PBEsol on HSE06 geometries run on rutile tin(IV) oxide, Ca-on-Sn substitution, charge -1, spin 1/2, about Cs symmetry, nucleus: Ca with 6 O at 2.19 to 2.37 Å, part of the defect, 2.37 Å from the atom with the most spin (remark: the isotropic part lacks core polarization) finished: isotropic ⁴³Ca hyperfine coupling a = 1.67 MHz, anisotropic ⁴³Ca hyperfine constant b (A∥ = a + 2b) = -0.06 MHz
ωB97X-D3(BJ) run on reactant complex of the gas-phase reaction HfCpCl3 + B(OH)(OSiH3)2 → Hf(OB(OSiH3)2)Cl3 + CpH, singlet; second reactant: a molecular model of boron's hydroxyl; surface modeled: silica finished: net charge of the first reactant fragment from Hirshfeld population analysis = -0.09 e
LAK on r2SCAN geometries run on amorphous In-Ga-Zn oxide (In:Ga:Zn = 3:1:2), Zn atom (bonded to 4 O; 2.99 Å from the defect) at an O vacancy holding one H (charge +1; as H on metal; the missing O was bonded to 3 In and 1 Ga; nearest metals Ga at 1.9 Å, In at 2.2 Å, In at 2.3 Å, In at 2.7 Å and Zn at 3.0 Å) (remark: such values missed their lab check; a learned potential made the glass) finished: ⁶⁷Zn quadrupolar coupling constant C_Q = 30.8 MHz
DFT (r2SCAN) run on amorphous In-Ga-Zn-O (In:Ga:Zn = 2:1:3), Ga atom (bonded to 4 O; 3.72 Å from the defect) at an O vacancy (charge +2; the missing O was bonded to 3 In and 1 Zn; nearest metals In at 2.3 Å, In at 2.3 Å, In at 2.4 Å, Zn at 2.8 Å and Zn at 3.3 Å) (remark: not checked against measurements; a learned potential made the glass; without the cell's charged background, about 0.2 eV higher per unit of positive charge; with the core hole its sign may differ) finished: initial-state ΔBE(Ga 1s) vs. the Ga mean in the defect-free film = 0.09 eV, initial-state gallium 1s core-electron binding energy minus that of the same atom without the defect = 0.09 eV
HSE06 ΔSCF on r2SCAN+rVV10 geometries run on monoclinic HfO2 with a fluorinated (001) face carrying bridging fluorine at an areal density of 7.6 nm⁻², surface Hf atom (bonded to 4 O and 2 F, and to N of the adsorbate; 1.1 Å below the adsorbate-free surface's top heavy atom) beside intact adsorbed NF3, at a coverage of 0.95/nm² (remark: its lab check passed, but had no case like this; one of several forms of this termination; the surface is metastable, as it has a lower form; at best metastable, as a reacted form is lower; less sure for a transition metal in a compound) finished: Hf 4f7/2 CLS relative to the substrate component = 0.17 eV
HSE06 ΔSCF on r2SCAN geometries run on HfZrO4 (hafnium zirconate) (space group Pc, No. 7), O self-interstitial adjacent to a Ta-on-Hf substitution, polar orthorhombic phase, Hf and Zr in alternate (001) planes, charge +1, on the O site with 2 Zr at 2.04 to 2.16 Å and 1 Hf at 2.13 Å, atom: Ta with 7 O at 1.94 to 2.18 Å, part of the defect (remark: such values missed their lab check, which had only other elements; the frozen core may make Ta's shifts 10 to 20% too large) finished: Ta 4f binding energy minus that of tantalum substituting for hafnium in charge state +1 = -0.09 eV
HISS + transition-state theory with a kT/h prefactor run on N vacancy near the SiO2/Al0.25Ga0.75N interface, polar faces of Al0.25Ga0.75N, 5.9 Å into the Al0.25Ga0.75N from interface 2, the N face, (000-1), of Al0.25Ga0.75N against SiO2, total charge +1, reaction: the N vacancy + H2 → 2 H on its cations (remark: one path at one site in one model; the H2 is bound to the site; not checked against measurements) finished: log10 of the backward rate constant in s⁻¹, including ZPE correction, at 125 °C = -18.6, log10 of the backward rate constant in s⁻¹, including ZPE correction, at 400 °C = -5.5
ωB97M-V/C-PCM//B3LYP-D4 with no outer waters run on aqueous equilibrium [Cu(NO3)2(H2O)4] + NO3⁻ ⇌ [Cu(NO3)3(H2O)2]⁻ + 2 H2O, ligand, in any protonation state: nitrate (remark: the same calculation in ωB97M-V/SMD missed its lab check) finished: lg K for complex formation at 25 °C = 3.7